1. amorphous InGaZnO4 (cooled at 3 K/ps), Ga atom (bonded to 5 O; 3.50 Å from the defect) at an O vacancy (charge 0; the missing O was bonded to 1 In, 1 Ga and 1 Zn; nearest metals Ga at 1.5 Å, Zn at 1.8 Å, In at 1.8 Å, In at 3.4 Å and Zn at 3.4 Å): DFT-r2SCAN (remark: such values missed their lab check; a learned potential made the glass) quadrupole interaction constant C_Q of the ⁷¹Ga nucleus 21.8 MHz, asymmetry parameter of the nuclear quadrupole interaction 0.27